First-principles data

Formula	Symmetry	Case	Method	Calculated band gap [eV]
monoclinic AlAs7Ga2In5P	Pm, #6	-4.5% biaxial strain parallel to (100), zero out-of-plane strain	DFT (PBEsol)	0.27